{"compound": "Al", "space_group": "Fm-3m", "system": "migration of the boron interstitial, at the highest saddle for diffusion in three dimensions, B next to 6 Al", "method": "r2SCAN meta-GGA", "Bader charge of B [e]": -3.12, "Bader volume of B [Å³]": 20.5}